Calculated properties

Mn3FeSb4 in P2/m, no. 10 | RPBE | DOS within ~0.2 eV of EF 0.727 states/eV per atom | spin polarization P close to the Fermi level -24.22 % | maximum site-projected spin moment 3.262 μ_B
TiTaNbMo3 in Cmm2, +1.5% shear strain between [001] and [010] | LDA | DOS within ~0.2 eV of EF 0.894 states/eV per atom | elastic strain energy 1.125 meV per atom | shear stress component 1.529 GPa
HfWSi2 in P4/mmm | PBE | DOS within ~0.2 eV of EF 0.617 states/eV per atom | average band velocity magnitude at EF 3.869 10⁵ m/s
PdCu5Sn2 in Pm, no. 6 | r²SCAN | DOS within ~0.2 eV of EF 0.291 states/eV per atom
WMoN in R3m, no. 160 | PBE | DOS within ~0.2 eV of EF 0.548 states/eV per atom | average band velocity magnitude at EF 4.003 10⁵ m/s
rock-salt MoN in Fm-3m, on the lattice of TiN | PBE | DOS within ~0.2 eV of EF 0.771 states/eV per atom | average band velocity magnitude at EF 6.480 10⁵ m/s
Ag2CuSn in P21/m, -2.25% biaxial strain in the (010) plane | r²SCAN | DOS within ~0.2 eV of EF 0.244 states/eV per atom | elastic strain energy 7.036 meV per atom | average of the two in-plane principal stresses (tension taken as positive) -2.804 GPa
Au3Bi3In2Sn in P3m1 | LDA | DOS within ~0.2 eV of EF 0.375 states/eV per atom
YGaTl in P-62m, no. 189 | PBE | DOS within ~0.2 eV of EF 0.649 states/eV per atom
ScTaSe2Te2, two-dimensional crystal | PBEsol | DOS within ~0.2 eV of EF 0.280 states/eV per atom
CaF2-type NiSi2, -0.75% [110] uniaxial strain | PBEsol | DOS within ~0.2 eV of EF 0.298 states/eV per atom | average band velocity magnitude at EF 6.550 10⁵ m/s | elastic strain energy 0.341 meV per atom | uniaxial tensile stress (negative in compression) -1.130 GPa
Ga2AlPSb2 in P3m1, +2.25% biaxial strain in the (0001) plane | PBEsol+SOC | DOS within ~0.2 eV of EF 0.049 states/eV per atom
Pd3NiGe2Si2 in Pm, no. 6, +1% isotropic strain within the (001) plane | PBEsol | DOS within ~0.2 eV of EF 0.257 states/eV per atom | elastic strain energy 1.925 meV per atom | average of the two in-plane principal stresses (tension taken as positive) 2.152 GPa
CuO in P42/mmc, no. 131, -0.8% isotropic strain within the (001) plane | PBE+D3 | DOS within ~0.2 eV of EF 0.557 states/eV per atom | average band velocity magnitude at EF 2.987 10⁵ m/s
AgGaO2 in R3m, no. 160 | PBEsol (remark: doubtful) | DOS within ~0.2 eV of EF 0.189 states/eV per atom
WP2 in C2/m, no. 12, uniaxial [100] strain of -2.25%, laterally clamped | PBEsol | DOS within ~0.2 eV of EF 0.258 states/eV per atom | elastic strain energy 11.26 meV per atom | uniaxial tensile stress (negative in compression) -11.32 GPa
Ti3Se2Te4 in P3m1, +4.5% uniaxial strain along [11-20] | r²SCAN+rVV10 | DOS within ~0.2 eV of EF 0.372 states/eV per atom
Ni4GeSi3 in R3, no. 146, applied [11-20]–[0001] shear of +2.4% | PBEsol | DOS within ~0.2 eV of EF 0.345 states/eV per atom | elastic strain energy 0.790 meV per atom | shear stress component 0.835 GPa
NiAl in C2/m | LDA (VWN) | DOS within ~0.2 eV of EF 0.514 states/eV per atom
HfMoS5 in I4mm, no. 107, P = 3 GPa | LDA | DOS within ~0.2 eV of EF 0.527 states/eV per atom
CuGa2SiN4 in P-6m2, no. 187 | PBEsol | DOS within ~0.2 eV of EF 0.172 states/eV per atom
Li2F in P-3m1, +0.8% uniaxial strain along [11-20] | PBEsol (remark: doubtful) | DOS within ~0.2 eV of EF 0.135 states/eV per atom
GaInN2 in P4/mmm, no. 123, P = 3 GPa | PBEsol (remark: doubtful) | DOS within ~0.2 eV of EF 0.115 states/eV per atom
α-TiO | GFN1-xTB (tight binding) (remark: doubtful: it relaxed to a cell whose proportions differ from the given one's by over 8%) | DOS within ~0.2 eV of EF 1.283 states/eV per atom
Mo3Al5 in Pmmm, no. 47 | PBE | DOS within ~0.2 eV of EF 0.624 states/eV per atom
AgIn in Pm, no. 6, +0.8% isotropic strain within the (001) plane | r²SCAN | DOS within ~0.2 eV of EF 0.295 states/eV per atom | elastic strain energy 0.798 meV per atom | average of the two in-plane principal stresses (tension taken as positive) 0.645 GPa
D023 ZrAl3 in I4/mmm | LDA | DOS within ~0.2 eV of EF 0.263 states/eV per atom
Ti2CdPb in Pmmm, no. 47, -1.5% isotropic strain within the (001) plane | PBEsol | DOS within ~0.2 eV of EF 0.819 states/eV per atom | average band velocity magnitude at EF 3.082 10⁵ m/s | elastic strain energy 5.444 meV per atom | average of the two in-plane principal stresses (tension taken as positive) -3.011 GPa
Ca2Pb3Sn3 in P-4m2, no. 115 | PBEsol | DOS within ~0.2 eV of EF 0.370 states/eV per atom
CaNdV2O5 in P4/mmm, no. 123 | r²SCAN+rVV10 (remark: doubtful) | DOS within ~0.2 eV of EF 0.589 states/eV per atom
LaAu3SiAl in P2/m, no. 10 | r²SCAN | DOS within ~0.2 eV of EF 0.345 states/eV per atom
SnReSe4 in P-6m2, +1.6% biaxial strain in the (0001) plane | LDA | DOS within ~0.2 eV of EF 0.491 states/eV per atom | elastic strain energy 4.424 meV per atom | average of the two in-plane principal stresses (tension taken as positive) 2.455 GPa